First-principles data

## wurtzite GaN [No. 186], N–Mn defect pair (Nᵢ–Mn_Ga), defect charge -1, Cs point symmetry
PBEsol at r2SCAN's lattice results
bond length N-N (at the defect): 1.422 Å